Calculated properties

formula & symmetry & case & theory & E_vac − E_CBM [eV] \\
\hline
(001)-oriented triclinic Cd₂CuP₂O₈ surface & P1̄ & 13.0 Å thick layer & HISS & 3.5 \\